Computed values

TiNb3 (Immm) by DFT (r2SCAN) → G 29 GPa, Young's modulus E 81 GPa; vs experiment: Ti0.25Nb0.75 (alloy, Im-3m): Young's modulus 104 GPa (298 K, dynamic impact)